1. the reaction N2O* → NO* + N* on Ir(111) precovered with 9.7 O per nm², 1.03 nm² cell: harmonic transition-state theory on r2SCAN+rVV10//rev-vdW-DF2 (remark: the same calculation in rev-vdW-DF2 missed its lab check on clean surfaces' barriers; the layer rearranges into a higher form than its reference, and a lower one may exist; the search may have missed a lower arrangement of the layer) log10(k_f/s⁻¹) at 200 °C -3.6, log10(k_f/s⁻¹) at 300 °C -1.1, log10(k_f/s⁻¹) at 400 °C 0.6, log10 of the backward rate constant in site⁻¹ s⁻¹ at 300 °C and unit coverages 5.3, decadic logarithm of the reactive sticking coefficient at 300 °C in the absence of blocking by the layer -12.9